Computed values

crystal & case & theory & remark & result \\
\hline
α-cristobalite SiO2(101) with 4.9 single silanols per nm² & etch step (*O)Si(CH3)3 + HF(g) → *OH + SiF(CH3)3(g) (HF breaking the last Si-O back bond), 1.63 nm² cell & HSE06-D3(BJ)//r2SCAN+rVV10 with a CCSD(T) cluster correction & not checked against measurements & pre-reaction adsorption energy (negative = favorable) -0.59 eV; energy of the separated products relative to the separated reactants 0.00 eV; reaction energy from separated reactants to adsorbed products -0.59 eV; E$_{des}$ of the gaseous product 0.59 eV \\
clean W(110) surface & reaction HfCl4 → HfCl3* + Cl* at a full inhibitor layer of acetic acid (bound by AcOH → C2H3O2* + ½ H2; 7.4 per nm²), slab cell with a surface area of 1.48 nm² & optB88-vdW//r2SCAN+rVV10 & not checked against measurements; from a constrained structure, not a true saddle; the inhibitors move aside, over an unknown barrier; the top may be a constrained point on the way into the layer & apparent activation energy relative to the separated reactants 0.80 eV; energy barrier with respect to the adsorbed state 1.80 eV; ΔE$_{TS}$, inhibited minus uninhibited surface, each at its best site 3.25 eV \\
gaseous Sb(CF3)2 & name: bis(trifluoromethyl)antimony & ωB97M-V without VV10//ωB97X-D3(BJ) & - & μ$_{tot}$ 2.71 D \\
aqueous equilibrium [MoO2(C6H4O2)(OH)(H2O)]⁻ ⇌ [MoO3(C6H4O2)]²⁻ + H2O + H⁺ & ligand, in any protonation state: catecholate & r2SCAN-D4/SMD//B3LYP-D4 with 12 explicit outer waters & the same calculation in ωB97M-V/SMD missed its lab check; the method's mean absolute error on like measurements is 2.6 log units & pK_a at 25 °C 3.8 \\
layered Sr-doped Pca2₁ ZrO$_2$, Sr on 6.25% of cation sites filling adjacent cation planes ⊥ b in turn, with compensating vacancies on 3.12% of O sites & Zr$_{30}$Sr$_2$O$_{62}$ cell relaxed to zero stress, P reversal in 32 f.u., lowest-energy path obtained with no constraints imposed & r2SCAN+rVV10 & - & volume per cation site at the transition state 34.20 Å^3; computed VBM–CBM gap (at the transition state) 4.0 eV \\
hydroxylated m-ZrO$_2$($\bar{1}$11) slab carrying 4.5 bridging OH per nm² & reaction O-H* + HfCp(NMe2)3 → O-Hf(C5H5)(NMe2)2* + HNMe2 (HfCp(NMe2)3 = (cyclopentadienyl)tris(dimethylamido)hafnium), lateral cell area 1.33 nm², under 10 Pa of gas & transition-state theory on ωB97M-V//r2SCAN+rVV10 & r2SCAN+rVV10 missed its lab check on sticking probabilities; a lower, reacted state exists & lg(k$_{rev}$/s⁻¹), T = 250 °C -14.5; log10 of the reaction probability per surface collision at 250 °C 0.0 \\
Al(N(CH$_3$)$_2$)Cl$_2$* decomposition to Al(N(CH$_3$)$_2$)Cl* + Cl* over the Al/Co-terminated (110) surface of CoAl & - & harmonic transition-state theory on optB88-vdW//rev-vdW-DF2 & the same calculation in rev-vdW-DF2 missed its lab check on barriers & 200 °C forward rate constant, log10(k/s⁻¹) 12.0; 300 °C forward rate constant, log10(k/s⁻¹) 12.1; 400 °C forward rate constant, log10(k/s⁻¹) 12.2; log10 k$_b$ (s⁻¹ per site, unit coverages) at 300 °C 9.9; log₁₀ of the surface reaction probability per collision from the gas phase at 300 °C 0.0 \\
the gas-phase dissociative ionization e⁻ + C2H3F → CH2=CF⁺ + H + 2 e⁻ & parent molecule: fluoroethylene & CCSD(T)//ωB97X-D3(BJ) & - & 0 K thermochemical limit for the reaction 13.61 eV \\
Si & vacancy adjacent to Sn at a substitutional site, charge 0, spin 1, about D3d symmetry, nucleus: Si with 4 Si at 2.36 to 2.39 Å, 3.92 Å from the atom with the most spin, mean of 6 alike & DD-PBE0 on HSE06 geometries & the ground state is unsure; the isotropic part lacks core polarization & isotropic HFCC of ²⁹Si -3.60 MHz; anisotropic ²⁹Si hyperfine constant b (A∥ = a + 2b) -0.92 MHz \\
the gas-phase dissociation IrO2(OH)2⁺ → IrO(OH)2 + O⁺ & - & ωB97M-V//ωB97X-D3(BJ) & not checked against measurements; unsure, as CCSD(T) disagrees & energy of dissociation at 0 K 7.17 eV \\
a single Ru adatom on two layers of pseudomorphic Ni on Cu(111) & - & r2SCAN+rVV10 & not checked against measurements; the added element's arrangement is assumed & ΔE$_{hop}$, easy direction 0.101 eV \\
binding of the C$_2$H$_2$N$_3$⁻ anion to [Sn(H$_2$O)$_5$]²⁺ yielding [Sn(C$_2$H$_3$N$_3$)(OH)(H$_2$O)$_2$]⁺ + 2 H$_2$O in water & ligand, in any protonation state: 1,2,4-triazole & r2SCAN-D4/SMD//B3LYP-D4 with no outer waters & the same calculation in ωB97M-V/SMD missed its lab check; the method's mean absolute error on like measurements is 8.8 log units & log K for binding at 25 °C 15.9 \\
polar Pca2_1 Hf$_{0.5}$Zr$_{0.5}$O$_2$(111) slab between the (0001) faces of two ruthenium electrodes shorted together & 6 cation planes thick, ordered alloy, hcp Ru strained to fit the film, abrupt single-domain model, polarization counted from cubic fluorite, with Nb in place of all the outermost cations and 1/2 O added for each outermost cation at its top interface, polarized toward the top interface & RPBE on r2SCAN+rVV10 geometries & the same calculation in HSE06 missed its lab check; the film became distorted at an interface & electron Schottky barrier height with polarization pointing away from the interface 1.72 eV; Φ$_n$ (P pointing toward the interface) 1.60 eV; φ$_{Bp}$ at the interface where P points from the electrode into the film 2.48 eV; E$_F$ − E$_V$ at the interface that the polarisation points towards 2.59 eV \\
chlorine-covered germanium (111) surface & reaction GeH2(g) + Cl* → GeH2Cl* (insertion in a surface bond) at a surface Ge atom, lateral cell area of 1.25 nm² & transition-state theory on HSE06-D3(BJ)//r2SCAN+rVV10 & not checked against measurements; other bonds change too; the saddle may be that of another motion & log₁₀ of the rate of crossing the barrier from the gas, per free site, in s⁻¹, at p = 1 Torr and T = 500 °C 4.3; common logarithm of the rate constant in s⁻¹ for the adsorbed reactant to cross the barrier at 300 °C 9.5; common logarithm of the rate constant in s⁻¹ for the adsorbed reactant to cross the barrier at 400 °C 9.9; common logarithm of the rate constant in s⁻¹ for the adsorbed reactant to cross the barrier at 500 °C 10.3 \\
amorphous In-Ga-Zn oxide (In:Ga:Zn = 2:1:3) & O atom (of a hydroxyl; neighbours Zn at 1.98 Å (which has 4 O), In at 2.17 Å (4 O), In at 2.21 Å (6 O); H at 1.012 Å; 1.01 Å from the defect) at interstitial H (charge -1; as a hydroxyl; nearest metals Zn at 2.4 Å, Ga at 2.5 Å, In at 2.7 Å, In at 2.7 Å and In at 2.7 Å) & DFT-r2SCAN & not checked against measurements; a learned potential made the glass; metals trap two of the electrons, and in HSE06 such forms are almost never as stable as charge +1; includes a lasting rearrangement of the glass; without the cell's charged background, about 0.2 eV higher per unit of positive charge; with the core hole its sign may differ & ΔE$_B$(O 1s, initial state) with respect to the pristine-film O average 0.29 eV; initial-state ΔBE(O 1s) vs. the same atom without the defect 0.87 eV \\
interstitial H in amorphous In-Ga-Zn-O with an In:Ga:Zn atomic ratio of 4:1:1 & q = +1, hydroxyl site: O coordinated by In (2.12 Å), In (2.12 Å), In (2.38 Å), next O 1.87 Å away from H & DFT-r2SCAN & a learned potential made the glass; this method's wavenumbers just missed their lab check & harmonic wavenumber of the O–H stretching mode 3490 cm⁻¹; R_O-H 0.978 Å; Q$_B$(H) 0.58 e \\